{"formula": "zinc-blende BN", "case": "Si at the N position", "xc": "DD-RSH-CAM", "remark": "this charge state isn't settled", "distance from the Si atom to its nearest neighbour, B (charge +3) [Å]": 1.82, "displacement of the Si atom from the lattice site (charge +3) [Å]": 0.09, "distance from the Si atom to its nearest neighbour, B (charge +2) [Å]": 1.88, "displacement of the Si atom from the lattice site (charge +2) [Å]": 0.00, "distance from the Si atom to its nearest neighbour, B (charge +1) [Å]": 1.81, "displacement of the Si atom from the lattice site (charge +1) [Å]": 0.04}
{"formula": "cubic BAs", "sg": "F-43m", "case": "Si interstitial defect", "xc": "DFT-HSE06", "distance from the Si atom to its nearest neighbour, B (charge +2) [Å]": 2.07, "distance from the Si atom to its nearest neighbour, B (charge 0) [Å]": 1.89, "distance from the Si atom to its nearest neighbour, B (charge -1) [Å]": 1.95}